Computed values

Task: estimate the r2SCAN+rVV10 shifted to the HSE06 gap result for monoclinic Ba₂K₃NpSe₆ in C2/m, No. 12.
Answer: computed energy difference ΔE (absorption onset minus band gap) 0.23 eV, optical absorption edge at 10 μm⁻¹ (direct transitions only) 1.77 eV, coefficient of direct absorption for 589 nm light 8.3 per μm and ideal PCE at 0.5 μm absorber thickness (direct transitions only) 25.8 %

Task: estimate the r2SCAN shifted to the HSE06 gap result for RhSF in P21/c.
Answer: computed energy difference ΔE (absorption onset minus band gap) 0.27 eV, optical absorption edge at 10 μm⁻¹ (direct transitions only) 2.14 eV, coefficient of direct absorption for 589 nm light 6.6 per μm and ideal PCE at 0.5 μm absorber thickness (direct transitions only) 21.4 %

Q: What does r2SCAN+rVV10 shifted to the HSE06 gap give for C15H10ClNO4S in P-1?
A: The computed energy difference ΔE (absorption onset minus band gap) is 0.11 eV, the optical absorption edge at 10 μm⁻¹ (direct transitions only) is 2.80 eV, the coefficient of direct absorption for 589 nm light is 0.00 per μm and the ideal PCE at 0.5 μm absorber thickness (direct transitions only) is 7.0 %.

Task: estimate the r2SCAN shifted to the HSE06 gap+SOC result for tetragonal Cs₄PtTe in P4/mmm, No. 123.
Answer: computed energy difference ΔE (absorption onset minus band gap) 0.41 eV, optical absorption edge at 10 μm⁻¹ (direct transitions only) 3.09 eV, coefficient of direct absorption for 589 nm light 0.93 per μm and ideal PCE at 0.5 μm absorber thickness (direct transitions only) 17.1 %

Task: estimate the r2SCAN shifted to the HSE06 gap+SOC result for BiI3 in P-31m.
Answer: computed energy difference ΔE (absorption onset minus band gap) 0.05 eV, optical absorption edge at 10 μm⁻¹ (direct transitions only) 2.06 eV, coefficient of direct absorption for 589 nm light 12 per μm and ideal PCE at 0.5 μm absorber thickness (direct transitions only) 29.0 %

Task: estimate the r2SCAN shifted to the HSE06 gap result for monoclinic AmBa₂K₃O₆ in C2/m, No. 12.
Answer: computed energy difference ΔE (absorption onset minus band gap) 0.07 eV, optical absorption edge at 10 μm⁻¹ (direct transitions only) 4.22 eV, coefficient of direct absorption for 589 nm light 0.00 per μm and ideal PCE at 0.5 μm absorber thickness (direct transitions only) 5.4 %

Task: estimate the r2SCAN+rVV10 shifted to the HSE06 gap result for rhombohedral BrOTh in R3̄m, No. 166.
Answer: computed energy difference ΔE (absorption onset minus band gap) 0.04 eV, optical absorption edge at 10 μm⁻¹ (direct transitions only) 1.51 eV and ideal PCE at 0.5 μm absorber thickness (direct transitions only) 31.7 %

Q: What does r2SCAN shifted to the HSE06 gap give for rhombohedral O₈Pd₃Sr₂ in R3̄m, No. 166?
A: The computed energy difference ΔE (absorption onset minus band gap) is 0.39 eV, the optical absorption edge at 10 μm⁻¹ (direct transitions only) is 3.43 eV, the coefficient of direct absorption for 589 nm light is 0.00 per μm and the ideal PCE at 0.5 μm absorber thickness (direct transitions only) is 8.6 %.

Task: estimate the r2SCAN+rVV10 shifted to the HSE06 gap result for monoclinic Ba₄Bi₂S in C2/m, No. 12.
Answer: computed energy difference ΔE (absorption onset minus band gap) 0.19 eV, optical absorption edge at 10 μm⁻¹ (direct transitions only) 1.38 eV, coefficient of direct absorption for 589 nm light 18 per μm and ideal PCE at 0.5 μm absorber thickness (direct transitions only) 22.3 %

Q: What does r2SCAN shifted to the HSE06 gap+SOC give for orthorhombic ILaPo in Pmmn, No. 59?
A: The computed energy difference ΔE (absorption onset minus band gap) is 0.39 eV, the optical absorption edge at 10 μm⁻¹ (direct transitions only) is 2.16 eV, the coefficient of direct absorption for 589 nm light is 5.9 per μm and the ideal PCE at 0.5 μm absorber thickness (direct transitions only) is 18.4 %.

Task: estimate the r2SCAN shifted to the HSE06 gap result for Rh2O3(III)-type In₂O₃.
Answer: computed energy difference ΔE (absorption onset minus band gap) 0.42 eV, optical absorption edge at 10 μm⁻¹ (direct transitions only) 3.73 eV, coefficient of direct absorption for 589 nm light 0.00 per μm and ideal PCE at 0.5 μm absorber thickness (direct transitions only) 5.0 %

Task: estimate the r2SCAN+rVV10 shifted to the HSE06 gap result for triclinic Br₆NpSe₄ in P1̄, No. 2.
Answer: computed energy difference ΔE (absorption onset minus band gap) 0.34 eV, optical absorption edge at 10 μm⁻¹ (direct transitions only) 1.77 eV, coefficient of direct absorption for 589 nm light 18 per μm and ideal PCE at 0.5 μm absorber thickness (direct transitions only) 22.4 %

Task: estimate the r2SCAN shifted to the HSE06 gap result for monoclinic Bi₂Br₂MgMnS₄ in C2/m, No. 12.
Answer: computed energy difference ΔE (absorption onset minus band gap) 0.33 eV, optical absorption edge at 10 μm⁻¹ (direct transitions only) 3.23 eV, coefficient of direct absorption for 589 nm light 0.00 per μm and ideal PCE at 0.5 μm absorber thickness (direct transitions only) 6.4 %

Q: What does r2SCAN+rVV10 shifted to the HSE06 gap give for monoclinic AcK₂S₄U in P2/m, No. 10?
A: The computed energy difference ΔE (absorption onset minus band gap) is 0.00 eV, the optical absorption edge at 10 μm⁻¹ (direct transitions only) is 1.47 eV, the coefficient of direct absorption for 589 nm light is 8.3 per μm and the ideal PCE at 0.5 μm absorber thickness (direct transitions only) is 31.3 %.

Q: What does r2SCAN+rVV10 shifted to the HSE06 gap give for Lu2Te3 in Fddd?
A: The computed energy difference ΔE (absorption onset minus band gap) is 1.02 eV, the optical absorption edge at 10 μm⁻¹ (direct transitions only) is 2.47 eV, the coefficient of direct absorption for 589 nm light is 0.96 per μm and the ideal PCE at 0.5 μm absorber thickness (direct transitions only) is 10.1 %.

Task: estimate the r2SCAN shifted to the HSE06 gap result for trigonal AgIO₆Pd in P3̄1c, No. 163.
Answer: computed energy difference ΔE (absorption onset minus band gap) 0.17 eV, optical absorption edge at 10 μm⁻¹ (direct transitions only) 2.15 eV, coefficient of direct absorption for 589 nm light 0.00 per μm and ideal PCE at 0.5 μm absorber thickness (direct transitions only) 18.4 %